Simulation summary

Crystal; Case; Functional; Remark; Lattice thermal conductivity at 300 K (1e21 defects/cm³) [W/(m K)]
4H-SiC; vanadium on the C site, 4H structure, vanadium relaxes away from the quasi-cubic carbon site to resemble an interstitial next to a vacancy, net charge +3, ignoring scattering by free carriers, mean over all directions; r²SCAN + T-matrix and Boltzmann transport; "this method missed its lab check on dopants that give free carriers; the defect's scattering is probably a little low; rough, as it's largely extrapolated to long waves"; 59.0